- silicon carbodiimide nitride (space group #41), antimony replacing carbon: r2SCAN with HSE06 band edges (remark: the carriers may be the host's own; a charge may not be stable; the host's gap may be too narrow; this method missed its lab check) transition level above valence band (-1/-2) 4.96 eV, transition level below conduction band (-1/-2) 0.82 eV
- amorphous-phase In2O3, In atom (bonded to 6 O; 3.41 Å from the defect) at an O vacancy (charge +2; the missing O was bonded to 3 In; nearest metals In at 2.1 Å, In at 2.2 Å, In at 2.5 Å, In at 3.4 Å and In at 3.8 Å): r²SCAN (remark: such values missed their lab check, which had only other elements; a learned potential made the glass) quadrupole coupling C_Q of ¹¹⁵In 203 MHz, field-gradient asymmetry η 0.89